First-principles data

We ran transition-state theory on HSE06-D3(BJ)//r2SCAN+rVV10 on tetrakis(dimethylamido)titanium adsorbed on a full inhibitor layer of (dimethylamino)trimethylsilane (bound by SiMe3(NMe2) + H* → SiC3H9* + C2H7N; 3.4 per nm²) on non-crystalline TiO2 with 4.1 surface OH groups per square nanometer (in-plane cell area 1.46 nm², pressure of the gas 10 Pa) (remark: not checked against measurements; one patch of a glass that a learned potential made; with estimated vibrations) and found that its log10 of the equilibrium fractional coverage by the intact molecule, ignoring reactions (250 °C) is -8.9.